Calculated properties

Calculations on Hf3Co7Ni2 in R-3m with r2SCAN yield a magnitude of ms(Ni) with SOC of 0.20 Bohr magnetons and a total spin magnetic moment with spin-orbit coupling of 8.72 μB per formula unit. Calculations on monoclinic MnIn5I7 in Cm with r2SCAN+U+rVV10 yield a magnitude of ms(Mn) with SOC of 4.51 Bohr magnetons and a total spin magnetic moment with spin-orbit coupling of 5.00 μB per formula unit. With r2SCAN, we obtain for monoclinic SrPb2OsO6 in P2_1/c a magnitude of ms(Os) with SOC of 0.87 Bohr magnetons and a total spin magnetic moment with spin-orbit coupling of 1.90 μB per formula unit. Calculations on orthorhombic Ti6Co5Ir in Immm with r2SCAN yield a magnitude of ms(Ti) with SOC of 0.15 Bohr magnetons, a magnitude of ms(Co) with SOC of 1.47 Bohr magnetons, a magnitude of ms(Ir) with SOC of 0.15 Bohr magnetons and a total spin magnetic moment with spin-orbit coupling of 5.46 μB per formula unit. Calculations on monoclinic Rb2UNp2Te6 in C2/m with r2SCAN+rVV10 yield a magnitude of ms(U) with SOC of 2.18 Bohr magnetons, a magnitude of ms(Np) with SOC of 3.63 Bohr magnetons and a total spin magnetic moment with spin-orbit coupling of 9.67 μB per formula unit. Calculations on cubic Tl3CrSe4 in I-43m with r2SCAN+rVV10 yield a magnitude of ms(Cr) with SOC of 1.58 Bohr magnetons and a total spin magnetic moment with spin-orbit coupling of 1.00 μB per formula unit. Calculations on monoclinic Ni5Pt7 in C2 with r2SCAN yield a magnitude of ms(Ni) with SOC of 0.97 Bohr magnetons and a total spin magnetic moment with spin-orbit coupling of 6.72 μB per formula unit. Calculations on monoclinic YMnTeO6 in C2/c with r2SCAN+U yield a magnitude of ms(Mn) with SOC of 3.36 Bohr magnetons. With r2SCAN, we obtain for hexagonal Ta2Mn3Fe in P6_3/mmc a magnitude of ms(Ta) with SOC of 0.20 Bohr magnetons, a magnitude of ms(Mn) with SOC of 2.24 Bohr magnetons and a magnitude of ms(Fe) with SOC of 2.05 Bohr magnetons. Calculations on monoclinic CeSbOSe2 in P2_1/m with r2SCAN yield a magnitude of ms(Ce) with SOC of 0.81 Bohr magnetons and a total spin magnetic moment with spin-orbit coupling of 0.86 μB per formula unit. With r2SCAN, we obtain for monoclinic HfTi4Bi in C2/m a magnitude of ms(Ti) with SOC of 0.78 Bohr magnetons. With r2SCAN+rVV10, we obtain for monoclinic RbZnUTe3 in P2_1/m a magnitude of ms(U) with SOC of 2.61 Bohr magnetons and a total spin magnetic moment with spin-orbit coupling of 2.88 μB per formula unit.